{"formula": "AuHfKTe3", "sg": "Cmcm, No. 63", "xc": "r²SCAN", "E_form [eV/atom]": -0.84}
{"formula": "LiAsO3", "sg": "R3c", "xc": "r²SCAN+U", "E_form [eV/atom]": -1.66}
{"formula": "LiAgCr2O4", "sg": "P-3m1", "xc": "r²SCAN+U", "E_form [eV/atom]": -2.03}
{"formula": "LiN2Nb", "sg": "P6_3/mmc, No. 194", "xc": "r²SCAN+rVV10", "E_form [eV/atom]": -1.11}
{"formula": "Hf2S2Ti3", "sg": "C2/c, No. 15", "xc": "r²SCAN", "E_form [eV/atom]": -0.94}
{"formula": "ClH3KO4P", "sg": "P2_1, No. 4", "xc": "r²SCAN+rVV10", "E_form [eV/atom]": -1.77}
{"formula": "AuBi2ClS3", "sg": "Cm, No. 8", "xc": "vdW-DF3-opt2", "E_form [eV/atom]": -0.39}
{"formula": "Ra2LaReO6", "sg": "Ima2", "xc": "HSE", "E_form [eV/atom]": -2.44}
{"formula": "B2Co2FeMn", "sg": "Fmm2, No. 42", "xc": "r²SCAN", "E_form [eV/atom]": -0.21}
{"formula": "1T-PdSe2", "sg": "P-3m1, No. 164", "xc": "r²SCAN", "E_form [eV/atom]": -0.31}
{"formula": "Cu3IrO12Sr4", "sg": "Im-3m, No. 229", "xc": "r²SCAN", "E_form [eV/atom]": -1.65}
{"formula": "Ca4MnBN6", "sg": "I-42m", "xc": "r²SCAN", "E_form [eV/atom]": -0.63}
{"formula": "Ba3BeSe4", "sg": "I-43m", "xc": "r²SCAN+rVV10", "E_form [eV/atom]": -1.83}
{"formula": "Cl2ITi", "sg": "P1, No. 1", "xc": "r²SCAN+U", "E_form [eV/atom]": -1.56}
{"formula": "K6BeSi8", "sg": "Pa-3", "xc": "r²SCAN", "E_form [eV/atom]": -0.06}
{"formula": "K8Te7", "sg": "P-6m2", "xc": "GGA-PBE", "E_form [eV/atom]": -0.86}
{"formula": "FeO2", "sg": "I-42d, No. 122", "xc": "r²SCAN+U", "E_form [eV/atom]": -0.97}
{"formula": "LiLa2OsO6", "sg": "P21/c", "xc": "r²SCAN", "E_form [eV/atom]": -2.72}
{"formula": "CaMnPH", "sg": "P4/nmm", "xc": "r²SCAN+rVV10", "E_form [eV/atom]": -0.92}
{"formula": "CaF6U", "sg": "P-6, No. 174", "xc": "r²SCAN", "E_form [eV/atom]": -4.11}
{"formula": "CoLi4ScSn2", "sg": "R3m, No. 160", "xc": "r²SCAN", "E_form [eV/atom]": -0.41}
{"formula": "POCl3", "sg": "Pnma", "xc": "r²SCAN+D4", "E_form [eV/atom]": -1.25, "measured": "POCl3 (phase not stated): formation enthalpy = -1.3035 eV/atom (298 K)"}
{"formula": "Co3Ga2Sn", "sg": "P-6m2, No. 187", "xc": "r²SCAN", "E_form [eV/atom]": -0.08}
{"formula": "As2CoO6Sn", "sg": "I-42d, No. 122", "xc": "r²SCAN+U", "E_form [eV/atom]": -1.50}
{"formula": "As6Ca4Pd7", "sg": "Im-3m, No. 229", "xc": "r²SCAN", "E_form [eV/atom]": -0.84}
{"formula": "YCo4", "sg": "I4/mmm", "xc": "r²SCAN", "E_form [eV/atom]": -0.05}
{"formula": "CuFe2NaO4", "sg": "P2_1, No. 4", "xc": "r²SCAN", "E_form [eV/atom]": -1.46}
{"formula": "Cu3K3Sb2", "sg": "R-3m, No. 166", "xc": "r²SCAN", "E_form [eV/atom]": -0.30}
{"formula": "Co3Fe11Pt2", "sg": "Pm-3m, No. 221", "xc": "r²SCAN", "E_form [eV/atom]": -0.16}
{"formula": "GeSb4Te4", "sg": "P-3m1, No. 164", "xc": "r²SCAN+rVV10", "E_form [eV/atom]": -0.07}
{"formula": "I6Na2Te", "sg": "R-3, No. 148", "xc": "r²SCAN+rVV10", "E_form [eV/atom]": -0.73}
{"formula": "BaPa2VN5", "sg": "Immm", "xc": "r²SCAN", "E_form [eV/atom]": -1.67}